Computed values

monoclinic YMn2O4 [C2/c], biaxially strained by +1% in the (001) plane by SevenNet-0 (machine-learned potential) (remark: not the ground state) -> energy relative to the unstrained cell 1.437 meV/atom, mean in-plane stress, positive in tension 1.696 GPa
orthorhombic Ag5AuIn2 [C222], uniaxially strained by +0.8% along [010] by PET-OMat-S (machine-learned potential) -> energy relative to the unstrained cell 0.187 meV/atom, uniaxial stress, positive in tension 0.377 GPa
orthorhombic NaCuH2S2 [Pccm], biaxially strained by -0.5% in the (010) plane by PET-OMat-S+D3(BJ) (machine-learned potential) (remark: doubtful: it relaxed to a cell whose proportions differ from the given one's by over 8%) -> energy relative to the unstrained cell 0.081 meV/atom, mean in-plane stress, positive in tension -0.179 GPa
rhombohedral ScIn2GaO6 [R3], biaxially strained by +3% in the (10-10) plane by PBEsol (remark: doubtful) -> energy relative to the unstrained cell 15.87 meV/atom
monoclinic ordered Zr0.5Ti0.5O2 [P2/c], biaxially strained by +1.2% in the (001) plane by rigid-ion Morse (force field) -> energy relative to the unstrained cell 4.080 meV/atom, mean in-plane stress, positive in tension 4.188 GPa
hexagonal ordered W0.5Mo0.5Se2 [P-6m2], biaxially strained by +0.75% in the (0001) plane by GFN1-xTB (tight binding) -> energy relative to the unstrained cell 1.226 meV/atom, mean in-plane stress, positive in tension 1.320 GPa
monoclinic InGa4AlN6 [Cm], uniaxially strained by -1% along [100] by GFN1-xTB (tight binding) -> energy relative to the unstrained cell 0.514 meV/atom, uniaxial stress, positive in tension -1.209 GPa
LiH [Fm-3m], -2% biaxial strain in the (001) plane by MACE-MPA-0 (machine-learned potential) -> energy relative to the unstrained cell 2.106 meV/atom, mean in-plane stress, positive in tension -2.241 GPa